Formula	Space group	System	Method	Remark	Result
Ba2Br2CN2	C2/m, no. 12	-	r2SCAN	-	cell parameter a 10.37 Å; unit-cell parameter b 4.684 Å; c 7.781 Å
FeHf2Si2	C2/m, no. 12	-	r2SCAN-L	-	average DOS within approximately ±0.4 eV of the Fermi level 0.544 states/eV per atom
LaYMg4Cd2	P4/mmm	-	r2SCAN	-	elastic-constant Debye temperature TD 278.5 K
O4Sr2Ta	I4/mmm, no. 139	(100) slab, 6.0 Å film	PBEsol	-	WF 2.39 eV
IrTi3	Fm-3m, no. 225	neutral B(i) center, 32-atom cell	rev-vdW-DF2	-	average DOS within approximately ±0.4 eV of the Fermi level 1.351 states/eV per atom
P4W	C2/c, no. 15	(001) slab, 10.9 Å film	HSE06	-	computed band gap 0.00 eV
Rh2RuZr3	P-3m1, no. 164	(10-10) slab, 4.0 Å film	HSE06	-	average DOS within approximately ±0.2 eV of the Fermi level 0.564 states/eV per atom
Ti2NiAl	I4/mmm	neutral Al-on-Ni antisite, 32-atom cell, from the pure elements	PBEsol	doubtful: it relaxed to a cell whose proportions differ from the given one's by over 8%	formation energy E_f 0.84 eV